Computed values

[GGA-PBEsol] SrPd5Bi2 (space group Immm), (001) surface, 5.7 Å film: work function = 4.2 eV
[r²SCAN] intermetallic BaMg₂Au, (001) surface slab, thickness t ≈ 13 Å (ordered-cell indices), Li substitution at the outermost Mg sites: work function = 2.8 eV
[HSE12s+SOC] magnesium iridium silicide Mg₂IrSi₂ (space group No. 127), (100) surface plane, d_slab = 6.2 Å: work function = 3.5 eV
[GGA-PBEsol] La₂AsSe (space group No. 123), (110) surface plane, d_slab = 12.1 Å (remark: doubtful): work function = 2.9 eV
[r2SCAN+D3(BJ)] calcium silver nitride Ca₂AgN (space group No. 63), (001) surface plane, d_slab = 9.8 Å: work function = 2.7 eV
[r²SCAN] hafnium boride HfB (space group No. 63), (001) surface plane, d_slab = 6.4 Å: work function = 3.3 eV
[AM05] W6Mo (space group Fmmm), (010) surface, 8.9 Å film: work function = 4.4 eV
[GGA-PBEsol] intermetallic NiAl₂, (100) surface slab, ~8 Å thick ({100} of the parent tetragonal lattice): work function = 4.6 eV
[PBEsol+SOC] zirconium vanadium germanide ZrVGe (space group No. 139), (001) surface plane, d_slab = 21.6 Å: work function = 3.2 eV
[GGA-PBEsol] D019 WIr₃, (0001) surface plane, d_slab = 4.4 Å: work function = 5.3 eV
[PBEsol+SOC] GdRu2B2 (space group Fddd), (010) surface, 4.4 Å film: work function = 4.0 eV
[GGA-PBEsol] intermetallic Sr₂PtSn₆ (space group No. 164), (0001) surface plane, d_slab = 18.0 Å (remark: doubtful: the cells may differ in a second way, such as a distortion that only some of them made, so their differences needn't come from the stated change): work function = 4.5 eV
[mBEEF] intermetallic Mg₃Y₃Pt₂Al (space group No. 189), (10-10) surface plane, d_slab = 19.3 Å: work function = 3.3 eV
[GGA-PBEsol] intermetallic Nb₃Pd, (010) surface slab, film thickness ~9 Å, {110}-oriented with respect to the parent cubic axes: work function = 4.5 eV
[MS0] TiNb₃CN₃ (space group No. 160), (11-20) surface plane, d_slab = 7.7 Å: work function = 3.4 eV
[r²SCAN] rubidium nickel arsenide Rb₂NiAs₂ (space group No. 63), (100) surface plane, d_slab = 10.2 Å: work function = 2.6 eV
[r2SCAN+D3(BJ)] intermetallic La₂Rh₂Au (space group No. 127), (100) surface plane, d_slab = 11.1 Å: work function = 2.9 eV
[r²SCAN] intermetallic Ta₂WMo (space group No. 99), (110) surface plane, d_slab = 9.0 Å: work function = 4.7 eV
[GGA-PBEsol] intermetallic Y₂IrNi (space group No. 11), (100) surface plane, d_slab = 15.6 Å: work function = 2.9 eV
[GGA-PBEsol] PtGaGe (space group F-43m), (110) surface, 6.3 Å film: work function = 4.7 eV
[HSE] V2AlC (space group R3m), (11-20) surface, 8.6 Å film: work function = 3.6 eV
[GGA-PBEsol] zirconium titanium germanide ZrTi₃Ge₂ (space group No. 107), (100) surface plane, d_slab = 7.4 Å: work function = 3.9 eV
[HSE] intermetallic Pd₈AuSn₆ (space group No. 148), (0001) surface plane, d_slab = 10.9 Å: work function = 4.5 eV
[HSEsol] intermetallic Ta₆NbCo₆ (space group No. 166), (10-11) surface plane, d_slab = 8.4 Å: work function = 4.3 eV